Compound, Case, Method, Remark, non-dissociative adsorption energy (negative if bound) [eV]
"Cu₂O(100) with a bridging OH density of 5.6 nm⁻², as a model of the native oxide on Cu", "H2O adsorbed on a full inhibitor layer of butylphosphonic acid (bound by BuPO3H2 + OH* → PC4H10O3* + H2O; 5.6 per nm²), 1.43 nm² supercell", r2SCAN+rVV10, this method missed its lab check on layers' densities and losses, -0.16
"Si(100)-(2×1), with one H on each dimer atom", "tricarbonyl(2,3-dimethylbutadiene)ruthenium adsorbed, 1.18 nm² cell", rev-vdW-DF2//r2SCAN+rVV10, not checked against measurements, -0.51
amorphous HfO₂ film surface with an areal OH density of 6.7/nm², "HfI4 adsorbed on a full inhibitor layer of aniline (bound by aniline + OH* → C6H6N* + H2O; 4.2 per nm²), 1.19 nm² supercell", rev-vdW-DF2//r2SCAN+rVV10, not checked against measurements; one patch of a glass that a learned potential made, -0.49
bare W(110), "tetrakis(tert-butoxo)hafnium adsorbed on a full inhibitor layer of acetic acid (bound by AcOH → C2H3O2* + ½ H2; 7.4 per nm²), less one molecule per cell,, 1.48 nm² cell", r2SCAN+rVV10, not checked against measurements, -0.64
bare Ru(0001), "N,N-dimethylaniline adsorbed, 1.01 nm² cell", r2SCAN+rVV10, -, -3.63
a-SiO₂ with 4.1 F/nm², "MoCl5 adsorbed, 1.45 nm² supercell", rev-vdW-DF2//r2SCAN+rVV10, not checked against measurements; one patch of a glass that a learned potential made; the slab has a lower form, -0.52
"amorphous Si₃N₄ film surface with NH₂ and NH site densities of 4.3 and 4.3 nm⁻², respectively", "Mo(CO)6 adsorbed on a full inhibitor layer of butylamine (bound by BuNH2 → C4H11N*; 1.7 per nm²), 1.16 nm² supercell", HSE06-D3(BJ)//r2SCAN+rVV10, not checked against measurements; one patch of a glass that a learned potential made; the slab has a lower form, -0.63
w-CoO(0001) with a bridging OH density of 5.7 × 10¹⁴ cm⁻² (Co native oxide model), "HfCl4 adsorbed, 1.40 nm² supercell", HSE06-D3(BJ)//r2SCAN+rVV10, not checked against measurements; includes a rearrangement of the surface, -3.31